First-principles data

We ran DFT-r2SCAN on Ca3SiSe in P3m1 and found that its heat of formation is -0.96 eV/atom.
We ran DFT (LDA) on a two-dimensional (2D) nanosheet of GeO and found that its electron affinity (EA) is 3.81 eV.